First-principles data

Formula & Space group & System & Theory & Remark & Result \\
\hline
MoWTa2P4 & Amm2 & P-site Te (next to 1 Mo, 4 Ta and 1 W), 1-in-12 replacement & PBEsol & - & density of states within about 0.4 eV of the Fermi level 0.347 states/eV per atom \\
MoH & P42/mmc & F substituting for H, 25% F & r²SCAN & - & density of states within about 0.4 eV of the Fermi level 0.458 states/eV per atom \\
Co$_3$Cu$_2$AgSn$_2$ & #25 & - & rSCAN & - & density of states within about 0.4 eV of the Fermi level 0.524 states/eV per atom; spin polarisation near the Fermi level -40.39 %; largest spin moment on one atom 1.819 μB \\
NbSSe & - & point defect $\mathrm{P_{Se}}$ in a sheet, 25% P-doped & r2SCAN+rVV10 & - & density of states within about 0.4 eV of the Fermi level 0.636 states/eV per atom \\
L10 NiCu & - & neutral point defect $\mathrm{V_{Cu}}$, 32-atom supercell & PBEsol & doubtful & density of states within about 0.4 eV of the Fermi level 1.192 states/eV per atom; spin polarisation near the Fermi level -14.36 %; net spin moment of the cell 2.112 μB \\
BaCu & #194 & point defect $\mathrm{Pd_{Cu}}$ (site 2 of 2), 25% Pd-doped & vdW-DF-cx & doubtful: the average over energy may be far from the value at the Fermi level itself, and can even change the other way & density of states within about 0.4 eV of the Fermi level 0.632 states/eV per atom \\
modderite (cobalt monoarsenide) & - & - & r²SCAN & - & density of states within about 0.4 eV of the Fermi level 0.515 states/eV per atom \\
Mg$_3$Sc & #221 & point defect $\mathrm{Cd_{Mg}}$, 1 in every 24 substituted & PBEsol & - & density of states within about 0.4 eV of the Fermi level 0.863 states/eV per atom \\
TiAl$_2$N$_3$ & #59 & - & PBEsol & - & density of states within about 0.4 eV of the Fermi level 0.167 states/eV per atom \\
TiSn$_3$S$_4$Se$_4$ & #12 & neutral point defect $\mathrm{Sn_{Se}}$, 24-atom supercell & r²SCAN & - & density of states within about 0.4 eV of the Fermi level 0.271 states/eV per atom \\
alpha-yttrium & - & neutral point defect $\mathrm{Y_{i}}$, 36-atom supercell & r²SCAN & - & density of states within about 0.4 eV of the Fermi level 1.490 states/eV per atom \\
In3PSb2 & P3m1 & Ge substituting for Sb (site 2 of 2), 5.56% Ge & PBEsol & - & density of states within about 0.4 eV of the Fermi level 0.099 states/eV per atom \\
BAlAsSb & Cm & - & PBEsol & - & density of states within about 0.4 eV of the Fermi level 0.090 states/eV per atom; highest zone-centre vibration of the computed cell 585.2 cm⁻¹ \\
Ti2PbC & P63/mmc & Hf substituting for Ti, 1 in 16 & LDA & - & density of states within about 0.4 eV of the Fermi level 0.528 states/eV per atom \\
TaNbAl$_6$ & #65 & -0.75% biaxial strain in the (010) plane, {001} in the parent tetragonal cell & PBEsol & - & density of states within about 0.4 eV of the Fermi level 0.165 states/eV per atom \\
GeSi$_2$C$_2$Sn & #156 & neutral point defect $\mathrm{O_{i}}$, 24-atom supercell & r²SCAN & - & density of states within about 0.4 eV of the Fermi level 0.079 states/eV per atom \\